Simulation summary

compound & case & theory & remark & transition level above valence band of 4H-SiC (-1/-2) [eV] \\
\hline
near-interfacial Si-site C in the SiO$_2$/4H-SiC(11$\bar{2}$0) system & 2.1 Å into the amorphous SiO2 from interface 2, at a site bonded to 4 O & HISS & one site in one model; includes a wider rearrangement of the stack; its rebonding leaves an atom further out short of a bond; involves a charge that breaks a bond of the interface's own; not converged with the cell's size; its depth differs with its charge; the same calculation in HSE06 missed its lab check & 2.73 \\